DFT results

NbTi3Si2Ge2 (Pmmm), +0.75% shear strain between [001] and [010] by DFT-PBEsol => electronic DOS in a window of about ±0.2 eV centered on the Fermi energy 0.612 states/eV per atom, elastic strain energy 0.025 meV atom⁻¹, τ_shear 0.056 GPa
Ti₄S₄Te₃Se, ultrathin sheet by HSEsol => calculated bandgap 0.2 eV